When Pt<sub>2</sub>PdSi<sub>4</sub> (R-3m, #166) (-1.6% biaxial strain in the (0001) plane) is calculated with DFT-PBEsol, the density of states within about 0.2 eV of the Fermi level is 0.338 states/eV per atom, the energy relative to the unstrained cell is 8.143 meV/atom and the mean in-plane stress, positive in tension is -5.202 GPa.
When AlB2-type PuB<sub>2</sub> (+1% uniaxial strain along [0001]) is calculated with v2-sregTM (remark: not the ground state), the density of states within about 0.2 eV of the Fermi level is 1.067 states/eV per atom, the mean Fermi velocity is 2.029 10⁵ m/s, the spin polarisation near the Fermi level is 60.77 % and the largest spin moment on one atom is 3.912 μB.